Q: What does HSE06 give for LiPO3 (lithium metaphosphate) [Aem2, no. 39]?
A: The calculated E_g (direct) is 7.91 eV.

Q: What does r2SCAN+U give for KCoCl3 [R-3c, no. 167]?
A: The largest local moment is 2.65 μB, the μ_0M is 0.00 T and the energy advantage of parallel spin alignment over the best alternative arrangement is -68 meV per magnetic atom.

Task: estimate the PBE result for HfB [R-3m].
Answer: net magnetic moment μ 0.0 μB per atom

Q: What does r2SCAN+rVV10 give for SrGeO2Se [Cm, no. 8]?
A: The average volume per atom is 22 Å^3/atom.

Task: estimate the r2SCAN+U result for KVF3 (potassium vanadium trifluoride) [I4/mcm, no. 140].
Answer: net magnetic moment μ 0.0 μB per atom

Q: What does r2SCAN give for RaAgO2 [P4/mmm, no. 123]?
A: The average volume per atom is 18 Å^3/atom.

Task: estimate the r2SCAN+rVV10 result for SBr3Cl [I-43m, no. 217].
Answer: average volume per atom 28 Å^3/atom

Task: estimate the r2SCAN+rVV10 result for LuOI [P4/nmm].
Answer: mass per unit volume 7.81 g cm⁻³, decomposition energy (negative if stable) -92 meV per atom and cohesive energy E_c 5.92 eV atom⁻¹

Task: estimate the r2SCAN result for K2Pd3Se4 [Fmmm].
Answer: net magnetic moment μ 0.0 μB per atom

Task: estimate the r2SCAN result for LaYIr3Pt [R-3m, no. 166].
Answer: bulk modulus 191 GPa

Q: What does r2SCAN give for NaBi(BO3)2 [R-3, no. 148]?
A: The clamped-ion permittivity ε_∞ computed with the r2SCAN functional is 3.73.

Q: What does PBEsol+DMFT at 600 K with a fixed double counting, paramagnetic give for BaCoN [Pnma, no. 62] (double counting: fixed, kelvin: 600)?
A: The energy gap from paramagnetic DMFT is 0.0 eV, the maximum single-axis long-lived local moment of the paramagnetic phase from DMFT is 1.4 μB and the largest single-axis instantaneous local moment from dynamical mean-field theory is 1.76 μB.

Q: What does HSE06 give for Ac2MgTiO6 [R-3, no. 148]?
A: The calculated E_g is 4.9 eV.

Q: What does r2SCAN give for Ni15Al4Sb [P4/mmm, no. 123]?
A: The E_f is -0.4 eV atom⁻¹.

Task: estimate the r2SCAN+rVV10 result for Li3Ca2(CN2)2(N3)3 [C2/m].
Answer: average volume per atom 12 Å^3/atom

Task: estimate the the learned potential PET-OMATPES, at its own relaxed structure and not DFT's result for ThMn2Fe2Si3 [P4mm, no. 99].
Answer: mean atomic volume of the MLFF-optimized structure 16.05 Å^3/atom, MLIP formation energy (MLIP-relaxed structures) -0.349 eV atom⁻¹ and ΔE_MLIP vs. competing phases (all phases MLIP-relaxed) 152 meV per atom